r2SCAN+rVV10//rev-vdW-DF2 gives the reaction Ir(C2H4)2(Cp)* → Ir(C2H4)2* + (Cp)* on Ir(111) precovered with 5.6 CO per nm² (supercell area of 1.61 nm²) (remark: the same calculation in rev-vdW-DF2 missed its lab check on clean surfaces' barriers; the clean surface's value is doubtful; DFT didn't follow the whole path) an energy of the transition state less that on the clean surface, both relative to the gas of 0.13 eV.

r2SCAN+rVV10//rev-vdW-DF2 gives the reaction Rh(MeCp)(chd)* + O* → Rh(cyclo[C(CH2)CHCHCHCH])(chd)* + OH* on Rh(211) precovered with 7.9 O per nm² (1.78 nm² cell, chd: 1,3-cyclohexadiene) (remark: the same calculation in rev-vdW-DF2 missed its lab check on clean surfaces' barriers; the layer rearranges into a higher form than its reference, and a lower one may exist; the slab's lower magnetic state isn't used; it binds differently on the clean surface; the clean surface's cell may differ in width) an energy of the transition state less that on the clean surface, both relative to the gas of 2.74 eV.